Simulation summary

We ran r²SCAN+rVV10 on the band of the rock of CH3 bonded to Si (mixed with the antisymmetric Si-C stretch of CH3 bonded to Si; the 2nd highest in wavenumber of 3 such; 2 modes per cell) at the reacting site before the step O-SiMe3* + MoO2Cl2 → O-MoO2Cl* + SiMe3Cl (earlier: SiMe3(NMe2) binds at O-H and loses NMe2 as HNMe2) on hydroxylated α-cristobalite SiO2(101) (single silanols, 4.9 OH/nm²) (1.6 nm² surface cell) (remark: such values missed their lab check in r2SCAN+rVV10) and found that its position of the band's lowest-lying mode in the harmonic approximation is 758 1/cm and its ν̃_harm of the band's highest-wavenumber component is 768 1/cm.